DFT results

ordered Sn₀.₂₅Ge₀.₇₅Se (Pm), -1.5% equibiaxial strain in (001) by LDA -> cell volume per atom 22.4 Å3/atom
TiNb₃Ru₈Al₄ (R3̄m), +1.2% equibiaxial strain in (0001) by MS2 -> cell volume per atom 14.6 Å3/atom
Hf₄ZrNbN₆ (P3m1), -3% equibiaxial strain in (0001) by r²SCAN -> cell volume per atom 11.1 Å3/atom
ordered AlP₀.₅As₀.₅ (P4̄m2) by LDA -> cell volume per atom 21.1 Å3/atom